Calculated properties

crystal & symmetry & case & theory & remark & result & measured \\
\hline
YZr2Rh4Zn & R-3m & - & r2SCAN & - & lattice constant a 4.560 Å; lattice constant c 22.84 Å; density 9.063 g/cm³; mean distance to the nearest neighbour 2.714 Å & - \\
WPt$_6$Ga & P4/mmm & - & PET-OMat-S (machine-learned potential) & - & elastic constant C44 71.49 GPa; Poisson's ratio (Hill average) 0.357; longitudinal speed of sound in a polycrystal 4.099 km/s; transverse speed of sound in a polycrystal 1.935 km/s; elastic Debye temperature 259.7 K & - \\
Zr$_2$Si & I4/mcm & under uniaxial strain of -1.2% in the [110] direction & HSE06 & - & calculated band gap 0.00 eV & unstrained Zr2Si (tetragonal, I4/mcm): band gap = 0 eV (metallic, no gap) \\
BiZnSbO & P4/nmm & - & MACE-MPA-0 (machine-learned potential) & - & elastic constant C44 17.81 GPa; Poisson's ratio (Hill average) 0.377; longitudinal speed of sound in a polycrystal 3.482 km/s; transverse speed of sound in a polycrystal 1.548 km/s; elastic Debye temperature 190.4 K & - \\
Pb5SnZnSe7 & R3m & at 6 GPa & PBEsol & - & volume 24.3 Å³/atom & - \\
Sn$_4$Se$_3$Te & Cmmm & -2.4% (010) biaxial strain & PET-OMat-S (machine-learned potential) & - & energy relative to the unstrained cell 13.38 meV/atom; mean in-plane stress, positive in tension -3.327 GPa & - \\
TiPd$_2$Ag$_4$ & C2/m & under an applied pressure of 20 GPa & r2SCAN & - & density of states within about 0.2 eV of the Fermi level 0.421 states/eV per atom & - \\
Sn3HgZn3S7 & R3m & - & PET-OMat-S (machine-learned potential) & - & formation energy -0.42 eV/atom & - \\
Au$_3$In$_2$ & Fddd & - & PBEsol & doubtful: it relaxed to a cell whose proportions differ from the given one's by over 8% & density of states within about 0.2 eV of the Fermi level 0.292 states/eV per atom & - \\
TaS$_2$ & - & 2D slab, in-plane uniaxial ε = -1.2%, ⊥ shortest lattice translation & r2SCAN & - & density of states within about 0.2 eV of the Fermi level 0.755 states/eV per atom; energy relative to the unstrained cell 1.654 meV/atom; uniaxial stress, positive in tension -1.351 N/m & - \\
Mo2CrN & P63/mmc & - & optPBE-vdW & - & density of states within about 0.2 eV of the Fermi level 1.016 states/eV per atom; spin polarisation near the Fermi level 0.19 %; largest spin moment on one atom 2.299 μB & - \\
In$_2$CuAu$_3$Sn$_3$ & P3m1 & - & vdW-DF-C09 & doubtful & density of states within about 0.2 eV of the Fermi level 0.302 states/eV per atom & - \\
CoFe$_3$Ni$_4$ & P4/mmm & - & EAM (force field) & without LO-TO splitting & highest zone-center phonon frequency 306 cm-1 & - \\
ZnSnHg4S2Se4 & Cm & - & r2SCAN & - & hole mass (harmonic mean over directions) 0.718 m_e & - \\
ZnPd$_3$ & P6$_3$/mmc & - & PET-OMat-S (machine-learned potential) & - & elastic constant C44 28.98 GPa; Poisson's ratio (Hill average) 0.399; longitudinal speed of sound in a polycrystal 4.349 km/s; transverse speed of sound in a polycrystal 1.783 km/s; elastic Debye temperature 243.6 K & - \\
Fr2AgBr6 & Fm-3m & - & PBEsol & - & calculated band gap 0.00 eV & - \\